DFT results

Compound; System; Method; Remark; Adiabatic electron affinity [eV]
gaseous WCp(CO)2; name: dicarbonyl(cyclopentadienyl)tungsten; r2SCAN-D4//ωB97X-D3(BJ); a ground state's spin is unsure; 1.81
gaseous Ti(MeCp)H2; name: dihydrido(methylcyclopentadienyl)titanium; ωB97M-V//ωB97X-D3(BJ); not checked against measurements; 0.95